[HSE06 on r²SCAN+rVV10 geometries] R3m γ-InSe with 3.12% Cl_Se (Cl concentration 5.3×10²⁰ cm⁻³), bulk layered crystal, charge-neutral dopants in a periodic supercell, site adjacent to 3 In (upper half of its layer in z), lattice of the undoped host from r2SCAN+rVV10, spin-orbit omitted (remark: this method missed its lab check): calculated change in the band gap (undoped host with as many electrons in jellium) = -0.030 eV
[HSE06 on r²SCAN geometries] Zn-substituted GaP (F-43m, Ga-site dopant fraction 6.25%, dopant concentration 1.5×10²¹ cm⁻³), periodically doped with neutral impurities, r2SCAN cell parameters from before doping, excluding SOC (remark: this method missed its lab check): calculated change in the band gap (undoped host with as many holes in jellium) = 0.012 eV, optical effective mass (undoped host with as many holes in jellium) = 0.475 m_e, unscreened plasma energy (undoped host with as many holes in jellium) = 2.12 eV
[r2SCAN] bulk GaP (F-43m) in which 1.56% of the phosphorus sites are occupied by selenium (impurity density 3.9×10²⁰ cm⁻³), periodically doped with neutral impurities, r2SCAN cell parameters from before doping, excluding SOC (remark: the same calculation in HSE06 missed its lab check): calculated change in the band gap (undoped host with as many electrons in jellium) = -0.004 eV
[TASK on r²SCAN geometries] Ti_Zn-doped Zn₂SnO₄ (P₄₁₂₂) at 6.25% site fraction, 1.5×10²¹ Ti/cm³, dopants: neutral and periodic, site neighbors: 6 O, lattice: undoped r2SCAN, site symmetry: 2, SOC: off (remark: the same calculation in HSE06 missed its lab check): calculated change in the band gap (undoped host with as many electrons in jellium) = -0.055 eV, rise of the absorption edge (undoped host with as many electrons in jellium) = 1.244 eV, optical effective mass (undoped host with as many electrons in jellium) = 0.481 m_e, unscreened plasma energy (undoped host with as many electrons in jellium) = 2.10 eV
[r2SCAN] ZnO (space group P6_3mc) doped with 5.9×10²⁰ cm⁻³ of Br replacing 1.39% of the O atoms, periodically doped with neutral impurities, r2SCAN cell parameters from before doping, excluding SOC (remark: the same calculation in HSE06 missed its lab check): calculated change in the band gap (undoped host with as many electrons in jellium) = -0.012 eV, rise of the absorption edge (undoped host with as many electrons in jellium) = 0.947 eV, optical effective mass (undoped host with as many electrons in jellium) = 0.395 m_e, unscreened plasma energy (undoped host with as many electrons in jellium) = 1.43 eV
[TASK on r²SCAN geometries] bulk InSb (F-43m) in which 3.12% of the indium sites are occupied by tin (impurity density 4.5×10²⁰ cm⁻³), periodically arranged neutral impurities, cell dimensions from r2SCAN+rVV10 for the undoped crystal, no spin-orbit interaction (remark: the same calculation in HSE06 missed its lab check): calculated change in the band gap (undoped host with as many electrons in jellium) = -0.009 eV
[HSE06 on r²SCAN+rVV10 geometries] 2H-phase MoSe₂ (P63/mmc) with 4.17% Re-for-Mo substitution (dopant concentration 6.7×10²⁰ cm⁻³), layered bulk crystal, periodic neutral dopants, pristine r2SCAN+rVV10 cell, no SOC (remark: this method missed its lab check): calculated change in the band gap (undoped host with as many electrons in jellium) = -0.014 eV
[r2SCAN] Sn-substituted BP (F-43m, B-site dopant fraction 3.12%, dopant concentration 1.3×10²¹ cm⁻³), periodically doped with neutral impurities, r2SCAN cell parameters from before doping, excluding SOC (remark: the same calculation in HSE06 missed its lab check): calculated change in the band gap (undoped host with as many electrons in jellium) = -0.010 eV, optical effective mass (undoped host with as many electrons in jellium) = 0.413 m_e, unscreened plasma energy (undoped host with as many electrons in jellium) = 2.11 eV
[TASK on r²SCAN geometries] Mg-substituted AlP (F-43m, Al-site dopant fraction 6.25%, dopant concentration 1.5×10²¹ cm⁻³), periodically doped with neutral impurities, r2SCAN cell parameters from before doping, excluding SOC (remark: the same calculation in HSE06 missed its lab check): calculated change in the band gap (undoped host with as many holes in jellium) = 0.060 eV, optical effective mass (undoped host with as many holes in jellium) = 0.658 m_e, unscreened plasma energy (undoped host with as many holes in jellium) = 1.78 eV
[TASK on r²SCAN geometries] C-substituted GaSb (F-43m, Sb-site dopant fraction 6.25%, dopant concentration 1.1×10²¹ cm⁻³), periodically arranged neutral impurities, cell dimensions from r2SCAN+rVV10 for the undoped crystal, no spin-orbit interaction (remark: the same calculation in HSE06 missed its lab check): calculated change in the band gap (undoped host with as many holes in jellium) = 0.002 eV, rise of the absorption edge (undoped host with as many holes in jellium) = 0.732 eV, optical effective mass (undoped host with as many holes in jellium) = 0.336 m_e, unscreened plasma energy (undoped host with as many holes in jellium) = 2.12 eV